{"compound": "Fe6AlGaSi4", "space_group": "I4/mmm", "system": "+1.5% uniaxial strain along [001]", "method": "r2SCAN", "mean transverse strain [%]": -0.377}
{"compound": "Sn3Ge4C", "space_group": "P3m1", "system": "-1% uniaxial strain along [0001]", "method": "r2SCAN", "mean transverse strain [%]": 0.185}
{"compound": "2H-SnS2", "system": "uniaxial strain ∥ [1-100]: -1%", "method": "r2SCAN+D3(BJ)", "mean transverse strain [%]": 0.278}
{"compound": "GaAl3P2Sb2", "space_group": "P-4m2", "system": "uniaxial strain ∥ [001]: +1%", "method": "r2SCAN", "mean transverse strain [%]": -0.311}
{"compound": "SrRuO3", "space_group": "I4/mcm", "system": "-2% uniaxial strain along [001]", "method": "r2SCAN", "mean transverse strain [%]": 0.630}
{"compound": "BaSiF6", "space_group": "R-3m", "system": "uniaxial strain ∥ [0001]: +3%", "method": "HSE06", "mean transverse strain [%]": -0.665}
{"compound": "stannite-type Cu2HgSnS4", "system": "uniaxial strain ∥ [110]: -2%", "method": "r2SCAN", "mean transverse strain [%]": 0.670}
{"compound": "Ta4Cr3", "space_group": "P6/mmm", "system": "+3.6% uniaxial strain along [0001]", "method": "r2SCAN", "mean transverse strain [%]": -0.803}
{"compound": "TlInSeCl6", "space_group": "I-4", "system": "uniaxial strain ∥ [001]: -1.6%", "method": "r2SCAN", "mean transverse strain [%]": 0.574}
{"compound": "Ba2TaSnO6", "space_group": "P4/mmm", "system": "uniaxial strain ∥ [110]: +1.5%", "method": "r2SCAN", "mean transverse strain [%]": -0.419}
{"compound": "RbAuC2", "space_group": "P4/mmm", "system": "-1.5% uniaxial strain along [001]", "method": "r2SCAN", "mean transverse strain [%]": 0.019}
{"compound": "CuAlS2", "space_group": "P6_3/mmc", "system": "uniaxial strain ∥ [11-20]: +2.4%", "method": "r2SCAN", "mean transverse strain [%]": -0.447}